Simulation summary

AgCuF6 (P312, trigonal) was studied in SevenNet-l3i5 (machine-learned potential), where its C44 equals 25.84 GPa, its Voigt-Reuss-Hill Poisson ratio ν_VRH equals 0.334, its longitudinal sound speed in the polycrystalline material equals 4.103 km s⁻¹, its speed of sound (shear waves, polycrystal) equals 2.047 km s⁻¹ and its Debye temperature ΘD from the average sound velocity equals 292.0 K.
Within DFT (PBEsol), Mg4AuCu3 (P4/mmm, tetragonal) is found to have a frequency of the lowest Γ-point optical mode (negative values denote imaginary frequencies) of 44.82 cm-1, a basal-plane ρe-ph at room temperature of 5.332 μΩ cm, a phonon-limited electrical resistivity ρc at room temperature of 5.519 μΩ cm, an electron-phonon mass enhancement parameter λ of 0.304 and an electron mean free path λ (300 K) of 18.16 nm.
Cr2InGaO6 (Pm, monoclinic) was studied in DFT (PBEsol) (remark: doubtful: the cells may differ in a second way, such as a distortion that only some of them made, so their differences needn't come from the stated change; without LO-TO splitting), where its highest phonon wavenumber at q = 0 (without LO–TO splitting) equals 699 cm-1.
Within r2SCAN meta-GGA, ScLaCuGa (F-43m, cubic) is found to have a density of 5.949 g/cm3, a mean nearest-neighbor separation of 3.063 Å, a unit-cell parameter a of 7.075 Å and a mean distance d_avg of the 8 nearest atoms from the Sc site of 3.063 Å.
Ga3BP4 (R3m) was studied in r2SCAN+D3(BJ)-ATM (remark: doubtful: it includes the strain energy of another functional's geometry), where its enthalpy of formation equals -0.3 eV/atom.
Within PBE0, In2Ga3P4Sb (R3m, rhombohedral) (-1.6% biaxial strain in the (0001) plane) is found to have a theoretical energy gap of 1.0 eV.
Within PET-MAD-S 1.6 (machine-learned potential), CaCdZn2S4 (Amm2, orthorhombic) (-0.75% uniaxial strain along [100]) is found to have a strain energy Es of 0.255 meV/atom and a uniaxial stress (+ tensile, − compressive) of -0.467 GPa.
Within r2SCAN meta-GGA, MgY3C (Pm-3m, cubic) is found to have a mean atomic volume of 25 Å³/atom.
In3Al2N4Sb (R3m, rhombohedral) was studied in r2SCAN meta-GGA, where its frequency of the lowest Γ-point optical mode (negative values denote imaginary frequencies) equals 23.36 cm-1.
Within sX-LDA, Ga6PSb5 (P3m1, trigonal) is found to have a theoretical energy gap of 0.0 eV.
Within HSE06 hybrid DFT, Li2YAlSe2S2 (C2, monoclinic) (remark: without LO-TO splitting) is found to have a highest phonon wavenumber at q = 0 (without LO–TO splitting) of 423 cm-1.
BaAu2Te2 (P-3m1, trigonal) was studied in PET-MAD-S 1.6 (machine-learned potential) (remark: doubtful: it includes the strain energy of another functional's geometry), where its enthalpy of formation equals -0.8 eV/atom.
Within HISS, Zr3Sn (Pm-3m, cubic) is found to have a D(E) averaged from about 0.4 eV below to about 0.4 eV above EF of 0.813 states/eV per atom.
Within WC, Li6SbAs (P4/mmm, tetragonal) (1 + 1 superlattice) is found to have an enthalpy of formation of -0.7 eV/atom.
Within WC, Hf2ZrC2 (R-3m, rhombohedral) is found to have a D(E) averaged from about 0.2 eV below to about 0.2 eV above EF of 0.449 states/eV per atom.
Within DFT-LDA, cesium hexabromotungstate(V) (R-3m, rhombohedral) is found to have a frequency of the lowest Γ-point optical mode (negative values denote imaginary frequencies) of -36.30 cm-1.